First-principles data

[r2SCAN] AlCr2F15Y2 [Pba2]: volume = 15.7 Å3/atom
[r2SCAN] In2Rh2O7 [Fd-3m]: volume = 11.2 Å3/atom
[r2SCAN] ordered Ga0.5Al1.5O3 [P21]: volume = 8.6 Å3/atom
[r2SCAN+rVV10] Hg2MgSe4Zn [I-4]: volume = 26.4 Å3/atom
[r2SCAN] O12TaWY5 [P-1]: volume = 13.4 Å3/atom
[r2SCAN] CdGe2O6Zn [C2/c]: volume = 11.9 Å3/atom
[r2SCAN] C12Sn9Ta7Ti11 [P31m]: volume = 14.5 Å3/atom
[r2SCAN] Na3O4V [Pmn21]: volume = 14.6 Å3/atom
[r2SCAN+rVV10] InMoNbO7 [P21/m]: volume = 12.7 Å3/atom
[rev-vdW-DF2] RhS2Ta6 [I4/mmm]: volume = 16.9 Å3/atom
[r2SCAN] CeIr2 [Fd-3m]: volume = 18.2 Å3/atom
[r2SCAN] AlCoNiTi [F-43m]: volume = 12.6 Å3/atom